Computed values

cubic silicon (Si) in Fd-3m, substitutional In on the Si site at the 90° Shockley partial dislocation, Burgers vector 1/6⟨112⟩, line along ⟨110⟩, glide plane (111), core structure: glide set, with the double-period reconstruction, one defect per 15.4 Å of line; r²SCAN; shortest bond length of In at the dislocation core in the -1 charge state: 2.55 Å; Loewdin partial charge of the indium atom at the dislocation core, for overall defect charge -1: -0.06 e; separation between the most favourable binding site and the centre of the dislocation core in charge state -1: 4.1 Å; Voronoi excess volume, before segregation, of its most favourable core site at charge -1: 6.6 %
BH2OH(ads) on Mo(110); detailed balance with unit sticking on r2SCAN+rVV10//rev-vdW-DF2 (remark: the same calculation in rev-vdW-DF2 missed its lab check on binding energies); log₁₀ of the desorption rate coefficient in s⁻¹ at 200 °C: -7.9; log₁₀ of the desorption rate coefficient in s⁻¹ at 300 °C: -3.5; log₁₀ of the desorption rate coefficient in s⁻¹ at 400 °C: -0.4
amorphous Ta2O5 surface with an OH density of 4.7 nm⁻², reaction Ru(acac)3 → Ru(acac)2* + acac* (Ru(acac)3 = tris(acetylacetonato)ruthenium), 1.27 nm² cell; HSE06-D3(BJ)//r2SCAN+rVV10 (remark: r2SCAN+rVV10 missed its lab check on barriers; a lower path may exist; crowded by its periodic images; one patch of a glass that a learned potential made; other bonds change too; the saddle may be that of another motion; the slab has a lower form); Ea from the adsorbed state: 2.24 eV; apparent barrier (transition state vs. separated reactants): 0.14 eV
4H-SiC(11-20), otherwise H-terminated, reaction Br* + H* → HBr(g) (recombinative desorption) at two bonded surface atoms (Si-Br and C-H), 1.07 nm² cell; r2SCAN+rVV10 (remark: the saddle may be that of another motion); TS distance between the Br and H atoms that become bonded: 1.42 Å; R(C-H) in the transition-state geometry, bond broken: 3.97 Å; R(Si-Br) in the transition-state geometry, bond broken: 3.04 Å; lower bound on the imaginary mode frequency at the first-order saddle point: 162 1/cm
CH3O adsorbate on the mixed molybdenum/nitrogen termination of beta-Mo2N(001); optB88-vdW//rev-vdW-DF2 (remark: the same calculation in rev-vdW-DF2 missed its lab check); E_form (ref. CH4(g), H2O(g), H2(g)): -0.16 eV
Ru(CH2CHCHCH2)(CO)3(g) + 3/4 CH3CH(CH3)OH(g) = Ru(s) + 3/4 CH3C(CH2)OH(g) + 1/4 CH2CHCHCH2(g) + 3 CH2CO(g); ωB97M-V with measured sublimation enthalpies (remark: this method missed its lab check); ΔHr at 298 K: 2.91 eV
fluorinated α-Al2O3(0001), with 15.3 F per nm², reaction Al* + 3 F* + SiCl4(g) → Al vacancy + AlF2Cl(g) + SiFCl3(g) at a top Al atom (originally bonded to 3 O and 3 F), 1.37 nm² cell; r2SCAN+rVV10 (remark: this method missed its lab check on which materials etch); energy change of the overall reaction per etched atom: 4.53 eV
Co in Fm-3m, interstitial O, ferromagnetic, most stable site, O next to 6 Co, O taken from O2 gas; PBEsol on rescaled RPBE geometries (remark: the same calculation in RPBE missed its lab check on heats of solution); solution energy E_sol excluding zero-point energy: -0.42 eV; energy of solution E_sol corrected for zero-point vibrations using RPBE frequencies: -0.39 eV
a 3-atom Al cluster on a free monolayer of MoS2, with one top S in 16 missing, lowest heaped or upright form; r2SCAN+rVV10; smallest Al-Al separation within the cluster: 2.69 Å; shortest bond length to surface S: 2.42 Å; Q_Bader of the cluster: 2.28 e; total Hirshfeld spin moment of the cluster: 0.6 μB; cluster–support adhesion energy, E_adh (gas-phase cluster fixed in the adsorbed geometry as reference, positive for binding): 2.49 eV
polar orthorhombic (Pca21) HfO2 with In on 6.25% of the cation sites and compensating vacancies on 1.56% of the O sites, stress-free, one quasi-random Hf30In2O63 cell, single domain, axis 1 the long one and 3 along the polarization as counted from fluorite; r²SCAN (remark: not checked against measurements); elastic stiffness C44: 90 GPa; elastic stiffness C55: 84 GPa; elastic stiffness C66: 121 GPa
gaseous Ru(C2H5)(CH3O)(CO)2; ωB97X-D3(BJ); μ_tot: 1.44 D
bare bixbyite Sc2O3(111), reaction Sc* + AlCl3(g) → [1 Al in Sc's place]* + ScCl3(g) at a top Sc atom (originally bonded to 5 O), 1.67 nm² cell; RPBE//r2SCAN+rVV10 (remark: not checked against measurements); conversion energy ΔE_conv: 0.38 eV
amorphous HfO2 surface with an OH density of 6.7 nm⁻², (cyclopentadienyl)tris(dimethylamido)hafnium adsorbed on a full inhibitor layer of acetic acid (bound by AcOH + OH* → C2H3O2* + H2O; 6.7 per nm²), less one molecule per cell,, 1.19 nm² cell; rev-vdW-DF2//r2SCAN+rVV10 (remark: not checked against measurements; a better pose may have been missed; one patch of a glass that a learned potential made); molecular adsorption energy (negative if bound): -0.70 eV
amorphous Si3N4, surface groups: 4.3 NH2/nm² + 4.3 NH/nm², reaction N-H* + WF6 → N-WF5* + HF at a full inhibitor layer of acetic acid (bound by AcOH + NH2* → C2H3O2* + NH3; 4.3 per nm²), less one molecule per cell,, 1.16 nm² cell; rev-vdW-DF2//r2SCAN+rVV10 (remark: not checked against measurements; its edge-sharing tetrahedra may be unusually reactive; one patch of a glass that a learned potential made; the slab has a lower form); apparent barrier (transition state vs. separated reactants): 0.68 eV; Ea from the adsorbed state: 1.16 eV; ΔE‡ shift of the TS level by the inhibitor (inhibited − uninhibited, best site on each): 1.00 eV; energy of the adsorbed products relative to the separated reactants: -0.67 eV; overall reaction energy, separated reactants to separated products: -0.06 eV
a-InGaZnO4 (cooling rate 270 K/ps), O atom (bonded to 2 In and 1 Zn at 2.01 to 2.05 Å), defect-free, quenched sample 5; LAK on r2SCAN geometries (remark: such values missed their lab check; a learned potential made the glass; the sign means little, as η is near 1); ¹⁷O quadrupolar coupling constant C_Q: -3.77 MHz
SiF3CH3* dissociation to SiF2CH3* + F* at the (110) surface of tungsten; harmonic transition-state theory on RPBE//rev-vdW-DF2 (remark: DFT didn't follow the whole path; the reactant is unbound in this method, so this means little); log10(kf/s⁻¹) at 200 °C: 5.0; log10(kf/s⁻¹) at 300 °C: 6.1; log10(kf/s⁻¹) at 400 °C: 6.9
gaseous W(C2Me2)(CO)4, name: (2-butyne)tetracarbonyltungsten; ωB97X-D3(BJ); q_Hirshfeld(W): 0.13 e; Hirshfeld charge on the 2-butyne ligand: -0.03 e; min. signed Hirshfeld charge on one CO ligand: -0.07 e; highest q_Hirshfeld among the carbonyl ligands: 0.02 e
product complex for MoCl5 + Si(NH2)3 → MoCl4 + SiCl(NH2)3 in the gas phase, triplet; second reactant: a molecular model of a K centre, which is a threefold Si with an unpaired electron; surface modeled: silicon nitride; PW6B95-D3(BJ)//ωB97X-D3(BJ) (ωB97X-V for some structures) (remark: not checked against measurements); enthalpy minus the summed enthalpies of the isolated reactants, all at 298 K: -438.5 kJ/mol
α-cristobalite SiO2(101) with 4.9 single silanols per nm², C atom (in C4H11NSi; bonded to 2 H and N) of the adsorbed product of the step O-SiMe2(NMe2)* + H → O-SiMe2(NMeCH2)* + H2 (earlier: SiMe2(NMe2)2 binds at O-H and loses NMe2 as HNMe2), coverage 0.61 per nm²; r2SCAN on r2SCAN+rVV10 geometries (remark: the product may have lower forms); ground-state Bader charge of C: 0.28 e; final-state partial charge on C from Bader analysis, including the charge of the core hole: -0.65 e; ground-state local spin moment of C: 0.40 μB; C local magnetic moment (spin part, with core hole): 0.30 μB; extra electrons in the adsorbate's Bader volumes with the core hole relative to the ground state (overestimate of charge transfer): 0.11
amorphous indium gallium zinc oxide with an atomic ratio of In:Ga:Zn = 1:1:4, Zn atom (bonded to 4 O; 3.68 Å from the defect) at an O vacancy holding one H (charge +1; as H on metal; the missing O was bonded to 1 In and 2 Zn; nearest metals Zn at 1.8 Å, In at 2.0 Å, Zn at 3.0 Å, Zn at 3.1 Å and Ga at 3.1 Å); HSE06 on r2SCAN geometries (remark: such values missed their lab check; a learned potential made the glass); zinc-67 quadrupolar coupling C_Q: 25.5 MHz
trigonal intermetallic Cu2Al3 in P-3m1, Al(i), in an open site, not as a dumbbell, lowest such form found; r2SCAN + dilute-defect thermodynamics (remark: not checked against measurements); effective defect formation energy E_f,eff from the local Arrhenius slope of concentration at 300 °C, stoichiometric compound: 1.46 eV; Arrhenius formation energy at 300 °C in Al-rich material (0.2 at.% excess Al): 1.36 eV; Arrhenius formation energy at 300 °C in Cu-rich material (0.2 at.% excess Cu): 1.52 eV
gas-phase GeF(OH)2 fragmenting into Ge(OH)2 and atomic fluorine; ωB97M-V//ωB97X-D3(BJ) (remark: not checked against measurements); bond dissociation energy (BDE) at 0 K: 3.04 eV
YB6 in Pm-3m, r2SCAN structure; PBEsol + Boltzmann transport with a constant mean free path (remark: not checked against measurements); transverse orbital magnetoresistance ratio averaged over three axes for field times mean free path of 100 T nm: 0.90 %; transverse orbital magnetoresistance ratio averaged over three axes for field times mean free path of 1000 T nm: 13 %; longitudinal orbital MR ratio [ρ(B) − ρ(0)]/ρ(0) at Bℓ = 100 T nm, three-axis mean: 1.0 %; longitudinal orbital MR ratio [ρ(B) − ρ(0)]/ρ(0) at Bℓ = 1000 T nm, three-axis mean: 14 %
gas-phase reaction Sn(NMe2)2 → Sn(NMe2) + NMe2; CCSD(T)//PBE0-D3(BJ) (remark: not checked against measurements); bond dissociation enthalpy at 298 K: 252.1 kJ/mol
hexagonal tantalum disilicide (TaSi2) in P6422, (10-10) facet, outer planes as cut: Si/Ta2/Si/Si2 at depths of 0.0/0.8/1.5/2.2 Å; optB88-vdW//rev-vdW-DF2 (remark: not checked against measurements); surface energy per unit area (at mid-range chemical potentials): 2.6 J m-2
hydroxylated anatase TiO2(001), with 4.7 terminal OH per nm², after replacing 1.6 OH per nm² by F, 1.28 nm² cell; HSE06//r2SCAN+rVV10 (remark: a rebuilt layer, which a real surface needn't reach); modification-induced vacuum level shift, measured against the potential deep inside the slab: 0.38 eV
amorphous indium gallium zinc oxide with an atomic ratio of In:Ga:Zn = 2:3:1, Ga atom (bonded to 4 O; 3.76 Å from the defect) at interstitial H (charge -1; as a hydroxyl; nearest metals Ga at 2.5 Å, In at 2.5 Å, Ga at 2.6 Å, Ga at 3.0 Å and Ga at 3.0 Å); HSE06 on r2SCAN geometries (remark: such values missed their lab check; a learned potential made the glass; it may ionize in a larger cell; metals trap two of the electrons, and in HSE06 such forms are almost never as stable as charge +1); ⁷¹Ga quadrupole coupling constant (C_Q): 11.4 MHz
single gas-phase pair of neutral Y and Hg atoms, lowest electronic state found, relative to the separate atoms; scalar-relativistic r2SCAN (remark: not checked against measurements); interatomic potential at 0.8 Å: 696.4 eV; interatomic potential at 0.9 Å: 425.6 eV; interatomic potential at 1 Å: 266.2 eV; interatomic potential at 1.1 Å: 170.8 eV; interatomic potential at 1.2 Å: 111.9 eV; interatomic potential at 1.3 Å: 74.51 eV
amorphous indium gallium zinc oxide with an atomic ratio of In:Ga:Zn = 1:2:1, In atom (bonded to 5 O; to 4 O without the defect; 3.95 Å from the defect) at an O vacancy (charge 0; the missing O was bonded to 2 Ga and 1 Zn; nearest metals Zn at 1.6 Å, Ga at 1.6 Å, Ga at 1.6 Å, Ga at 3.1 Å and Ga at 3.3 Å); LAK on r2SCAN geometries (remark: such values missed their lab check, which had only other elements; a learned potential made the glass); ¹¹⁵In NQCC (C_Q): -367 MHz
Ge–Si bond oxidation by peracetic acid in water (GeH2(OH)–SiH3 cluster model of SiGe), 3 further explicit waters, etchant at 1 mol/L, multistep oxidation; r2SCAN-D4/SMD//B3LYP-D4 (remark: this method missed its lab check; the change with temperature is unreliable; ωB97M-V's barriers for Ge and SiGe are far above those from measured etch rates); per-bond log10 TST rate (rate in s⁻¹) for 1 M etchant at T = 80 °C: 1.4
bare tetragonal W2N(001), of the β-Mo2N type, 1.46 nm² cell; r2SCAN+rVV10 (remark: the slab has a lower form); Φ: 3.89 eV
gaseous Ti(NHMe)(OMe)3⁻, doublet, anion of: trimethoxo(methylamido)titanium; ωB97X-D3(BJ); lowest Hirshfeld spin population among the individual methoxo ligands: 0.01; maximum Hirshfeld spin population on a single methoxide ligand: 0.04